{"compound": "(100) tetragonal Cs₂SnCl₃Br surface", "space_group": "I4mm", "system": "11.0 Å thick layer", "method": "PBEsol", "surface energy σ [J/m^2]": 0.1}
{"compound": "Hf3AlN", "space_group": "Cmcm", "system": "Ru substituting for Hf (15-fold site), 1 in 18", "method": "PBEsol", "ΔE_sub [eV]": 1.5}
{"compound": "LaRuIn", "space_group": "P31m", "system": "neutral In-on-Ru antisite (next to 6 In and 3 La), 27-atom cell", "method": "r2SCAN", "DOS within ~0.4 eV of EF [states/eV per atom]": 0.672}
{"compound": "MgZrZn₂ intermetallic", "system": "(110) thin film, thickness t ≈ 9 Å", "method": "PBEsol", "DOS within ~0.2 eV of EF [states/eV per atom]": 0.672}
{"compound": "orthorhombic Zr₅TiBSb₂", "space_group": "Amm2", "method": "PET-OMat-S (machine-learned potential)", "volume per atom [Å³/atom]": 20}
{"compound": "NbCo", "space_group": "P63/mmc", "system": "neutral Nb vacancy (16-fold site), 36-atom cell, Nb-rich", "method": "r2SCAN", "formation enthalpy [eV]": 2.7}
{"compound": "rhombohedral potassium tantalum niobium oxide (K₄Ta₃NbO₁₂)", "space_group": "R3̄m", "system": "Ca replacing K (Ca_K) (site 1 of 2), substituted fraction x = 1/8", "method": "rMS-RPBEl", "remark": "doubtful: it includes the strain energy of another functional's geometry", "ΔE_sub [eV]": -1.9}
{"compound": "orthorhombic zirconium tantalum germanide (Zr₂TaGe₆)", "space_group": "C222", "system": "(001) surface plane, 13.9 Å thick layer", "method": "PBEsol", "work function φ [eV]": 3.7}
{"compound": "trigonal scandium indium aluminum nitride (Sc₃In₃Al₂N₈)", "space_group": "P3m1", "system": "neutral antisite Sc on the Al sublattice (Sc_Al) (site 1 of 2), 32-atom cell, chemical potentials of the pure elements", "method": "r2SCAN", "formation enthalpy [eV]": -0.6}
{"compound": "Sr2Ag2PBi", "space_group": "P3m1", "system": "(11-20) surface, 4.6 Å film", "method": "N12", "valence band maximum below the vacuum level [eV]": 3.0}
{"compound": "rhombohedral NdOF", "space_group": "R-3m", "system": "(0001) surface, 19.5 Å film", "method": "r2SCAN", "remark": "doubtful: the run may have ended in a false, metastable or unconverged electronic or spin state", "calculated Eg [eV]": 0.0}
{"compound": "orthorhombic NbWMo₄ intermetallic", "space_group": "Cmm2", "system": "(100) surface plane, 6.3 Å thick layer", "method": "PBEsol", "work function φ [eV]": 4.0}
{"compound": "tetragonal ordered InP₀.₈As₀.₂", "space_group": "I4̄", "method": "AM05", "electron effective mass [m_0]": 0.04}
{"compound": "orthorhombic Ir₄Ag₃ intermetallic", "space_group": "Fmmm", "method": "BEEF-vdW", "DOS within ~0.4 eV of EF [states/eV per atom]": 0.756}
{"compound": "CaCu2GeSe4", "space_group": "I-42m", "method": "r2SCAN", "mh* (harmonic average over directions) [m_0]": 0.750}
{"compound": "tetragonal LaPdZnGa₂ intermetallic", "space_group": "I4̄m2", "system": "(100) surface plane, 4.3 Å thick layer", "method": "r2SCAN+SOC", "work function φ [eV]": 3.9}